{"formula": "TcFe6Ge", "sg": "Cmmm", "xc": "DFT-r2SCAN", "Fermi-level density of states [per eV per atom]": 0.714}
{"formula": "Cu2 Ga1 Y3", "sg": "Cmcm", "xc": "DFT-r2SCAN", "Fermi-level density of states [per eV per atom]": 0.725}
{"formula": "Ag4 Zn2 Zr3", "sg": "I4/mmm", "xc": "DFT-r2SCAN", "Fermi-level density of states [per eV per atom]": 0.759}